Formula, Case, Method, Remark, Stable charge across the gap of In0.5Ga0.5As [e]
interstitial O near the interface of Al2O3 on As-terminated In0.5Ga0.5As(001), "2.9 Å into the amorphous Al2O3 from interface 1, the upper As-terminated (001) face of In0.5Ga0.5As against Al2O3, bonded to 3 Al at charge -2", DFT-HSE06, one site in one model; shallow levels aren't counted; includes a wider rearrangement of the stack; the defect moves or rebonds away from this site, -2